{"compound": "TiVSe4", "space_group": "P2/m, no. 10", "method": "r2SCAN+rVV10", "nearest neighbours (V–Se) [Å]": 2.50, "nearest neighbours (Ti–Se) [Å]": 2.53}
{"compound": "La3P2Se", "space_group": "P-3m1, no. 164", "method": "r2SCAN+rVV10", "nearest neighbours (La–P) [Å]": 2.94, "nearest neighbours (La–Se) [Å]": 3.12}
{"compound": "C5H13ClN2O2S", "space_group": "P21/m, no. 11", "method": "r2SCAN+rVV10", "nearest neighbours (H–N) [Å]": 1.03, "nearest neighbours (C–H) [Å]": 1.09, "nearest neighbours (O–S) [Å]": 1.44, "nearest neighbours (C–N) [Å]": 1.48, "nearest neighbours (H–Cl) [Å]": 2.06}
{"compound": "La3CuZn3", "space_group": "Imm2, no. 44", "method": "r²SCAN", "nearest neighbours (Cu–Zn) [Å]": 2.55, "nearest neighbours (Zn–Zn) [Å]": 2.69, "nearest neighbours (La–Cu) [Å]": 3.05, "nearest neighbours (La–Zn) [Å]": 3.13}
{"compound": "NdYCrN4", "space_group": "P21/m, no. 11", "method": "r²SCAN", "nearest neighbours (Cr–N) [Å]": 1.69, "nearest neighbours (Y–N) [Å]": 2.34, "nearest neighbours (Nd–N) [Å]": 2.49}
{"compound": "Pd2Cu3Au", "space_group": "P4/mmm, no. 123", "method": "r²SCAN", "nearest neighbours (Pd–Cu) [Å]": 2.58, "nearest neighbours (Cu–Au) [Å]": 2.65}
{"compound": "Hf2TiNi2Pt2As4", "space_group": "Pm, no. 6", "method": "r²SCAN", "nearest neighbours (Ni–As) [Å]": 2.35, "nearest neighbours (Pt–As) [Å]": 2.47, "nearest neighbours (Ti–As) [Å]": 2.52, "nearest neighbours (Hf–As) [Å]": 2.72, "nearest neighbours (Hf–Ni) [Å]": 2.72}
{"compound": "VRh2Pt", "space_group": "Ama2, no. 40", "method": "r²SCAN", "nearest neighbours (V–Rh) [Å]": 2.65, "nearest neighbours (V–Pt) [Å]": 2.67}